Q: What does SCAN give for a neutral Ti-on-Hf antisite in Hf2TiSi2 (P4/mbm, no. 127) (30-atom cell, from the pure elements) (remark: doubtful: it includes the strain energy of another functional's geometry)?
A: The formation energy is 0.2 eV.

Q: What does mBEEF give for a neutral vacant P site (site 4 of 4) in In5Ga2P4As3 (Cm, no. 8) (42-atom cell, from the pure elements) (remark: doubtful: it includes the strain energy of another functional's geometry)?
A: The formation energy is 3.0 eV.

Q: What does optB86b-vdW give for a neutral Se-on-P antisite in Y8GaP3Se4 (R-3m, no. 166) (32-atom cell, from the pure elements) (remark: doubtful: it includes the strain energy of another functional's geometry)?
A: The formation energy is -0.3 eV.

Q: What does DFT (r2SCAN) give for a neutral vacant Au site (5-fold site) in La2AgAu3Sn4 (P-4m2, no. 115) (30-atom cell, from the pure elements)?
A: The formation energy is 0.9 eV.